{"formula": "Cr2MoSi", "sg": "Ama2", "xc": "DFT (r2SCAN)", "remark": "doubtful: it includes the strain energy of another functional's geometry", "mixing energy relative to Cr3Si and Mo3Si in the Pm-3n structure [meV atom⁻¹]": 61.87}